Calculated properties

With optB88-vdW, we obtain for Al7As4Sb3 (R3m) (+0.5% biaxial strain in the (0001) plane) a CBM effective mass of 0.09 mₑ.
Calculations on CuF₁₁MnZr₂ (C2/m) with PBE+U yield a max. atomic spin moment ms of 4.690 μ_B.
With PBE, we obtain for Hf3TiO8 (Cmmm) (remark: doubtful: it includes the strain energy of another functional's geometry) an E_f of -3.32 eV per atom.
With PBE, we obtain for a 2D form of C₂CoN₂S₂ (uniaxial strain of +6% in the sheet plane, transverse to the shortest primitive vector) a max. atomic spin moment ms of 0.818 μ_B, an energy difference ΔE with respect to the unstrained lattice of 30.13 meV per atom and a σ2D (uniaxial, tensile positive) of 6.044 N/m.
Calculations on MgCu2-type Al₂La (at a pressure of 3 GPa) with PBEsol (remark: without LO-TO splitting) yield a highest phonon wavenumber at q = 0 (without LO–TO splitting) of 351 cm^-1.
Calculations on beta-tin Si with PBEsol yield a N(E) within ~0.2 eV of EF of 0.362 states/eV per atom and a mean Fermi speed of 12.61 10⁵ m/s.
With PBEsol, we obtain for a 2D form of S₂Sn a lowest zone-center optical phonon frequency (negative if imaginary) of 197.8 cm^-1.
Calculations on Sn2GeC (P3m1) with PET-OMAD-S (machine-learned potential) yield a polycrystalline shear modulus in the Voigt-Reuss-Hill approximation of 31.47 GPa, a Hill Young's modulus EH of 82.51 GPa, a C11 of 103.4 GPa, a C12 of 50.02 GPa, a C13 of 51.80 GPa and a C33 of 150.2 GPa.